Computed values

[r2SCAN meta-GGA] In2Ti (Cmmm), (100)-oriented surface, 6.3-Å-thick slab: electron work function = 4.15 eV
[DFT (PBEsol)] GaPtBa2 (R3m), (11-20)-oriented surface, 9.0-Å-thick slab: E_surf = 0.55 J m⁻²